Simulation summary

the reaction Ir(Me-amd)(CO)* → Ir(Me-amd)* + CO* on Si-terminated IrSi(011) (axes b < a < c) (Me-amd: N,N'-dimethylacetamidinate) was studied in rev-vdW-DF2, where its r(Ir···C) of the scissile bond in the transition structure equals 2.56 Å, its absolute value of the transition-state imaginary frequency, frozen slab equals 141 cm^-1, its net Bader charge of the adsorbate at the transition state equals -1.18 e and its zero-point energy contribution to the forward activation barrier equals -0.03 eV.
Within RPBE//r2SCAN+rVV10, the etch step CH3Cl(g) → CH3 (on 1 Si) + Cl (on 1 Si) (CH3Cl breaking its C-Cl bond) on clean CoSi2(111) surface terminated by a Si-Co-Si trilayer (1.10 nm² cell) (remark: not checked against measurements) is found to have a ΔE_ads before reaction (negative if bound) of 0.25 eV and a ΔE_rxn (separated reactants → product) of -1.00 eV.